Crystal	Symmetry	Theory	Density of states within about 0.2 eV of the Fermi level [states/eV per atom]
Sb2Ga2SSe5	P-3m1	BEEF-vdW	0.202